Calculated properties

mercury thioindate thiospinel / Pollmann-Büttner model on r2SCAN, with the ions' screening, across the indirect gap / indirect-gap exciton binding energy corrected for screening by lattice polarization: 0.0039 eV
CsTl3I4 (R-3m) / r2SCAN / indirect-gap exciton binding energy corrected for screening by lattice polarization: 0.1399 eV / Eb (lowest exciton, electronic + ionic screening): 0.1399 eV / phonon-screened radius of the lowest exciton: 7.8 Å / relative decrease in lowest-exciton binding energy from ionic screening: 37 % / energy below which phonons contribute 90% of the ionic screening: 11 meV / ratio Eb/ħω_ph for the direct exciton and the highest-frequency polar phonons: 11.8
Sn2(BO3)Cl (P321) / Pollmann-Büttner model on r2SCAN+rVV10, with the ions' screening, across the indirect gap / indirect-gap exciton binding energy corrected for screening by lattice polarization: 0.1706 eV
CsCl-type TlI (Pm-3m) / r2SCAN+rVV10 / indirect-gap exciton binding energy corrected for screening by lattice polarization: 0.0143 eV / Eb (lowest exciton, electronic + ionic screening): 0.0143 eV / phonon-screened radius of the lowest exciton: 20.7 Å / energy below which phonons contribute 90% of the ionic screening: 11 meV / relative decrease in lowest-exciton binding energy from ionic screening: 78 % / ratio Eb/ħω_ph for the direct exciton and the highest-frequency polar phonons: 0.52